DFT results

crystal, functional, transition-state C–C bond length for the bond being broken [angstrom], "abs(ν_imag) at the TS, rigid slab [1/cm]", net Bader charge on the adsorbate in the activated complex [e], E_ZPE(TS) − E_ZPE(IS) [eV]
CF3C(O)2CC(CF3)O* → CC(CF3)O* + CF3C(O)O* on Ir(100), rev-vdW-DF2, 2.11, 368, -1.54, -0.05
CHCHCCHCHCHCC* → CHCCHCHCHCC* + CH* on Rh(100), rev-vdW-DF2, 1.65, 338, -1.07, -0.12
the reaction cyclo[CCHCHCHCH]* → CHCHCHCHC* on Si-terminated hexagonal MoSi2(10-11), rev-vdW-DF2, 2.04, 327, -1.94, -0.10
C2H4(ads) → 2 CH2(ads) on CoSi2(110) with Co/Si termination, rev-vdW-DF2, 2.25, 264, -1.20, -0.11